Calculated properties

Q: What does r2SCAN on r2SCAN+rVV10 geometries give for a surface Ru atom (bonded to 9 Ru, and to F of the adsorbate; level with the adsorbate-free surface's top heavy atom; one of 3 alike) beside intact adsorbed TaF5 on clean Ru(0001) (adsorbed at an areal density of 0.99/nm²)?
A: The initial-state Bader charge of Ru (no core hole) is 0.15 e, the QTAIM charge of Ru in the presence of the core hole, including the hole's charge is -0.13 e and the highest minus lowest initial-state Ru 3d5/2 core-level shift (CLS) among like atoms is 0.05 eV.